Calculated properties

Al3O3N with an amorphous structure, one Kr atom, at one cell's bottleneck, in a ring of 6 Al, 3 N and 3 O atoms, centred 1.59 Å from the nearest atom of the undisturbed glass, closest contact Kr to Al 2.43 Å by r²SCAN+rVV10 (remark: a learned potential made the glass; bonds of the glass change; one of the path's saddles is unconfirmed, so the barrier may be too low; a lower path may be missing) => hop length 2.0 angstrom, maximum displacement of any glass atom between the initial and final states of the hop 1.7 angstrom, diffusion barrier of that individual hop from its less stable site, with coarser settings 0.36 eV, migration energy Em for that individual jump from its deeper side, computed with coarser settings 1.90 eV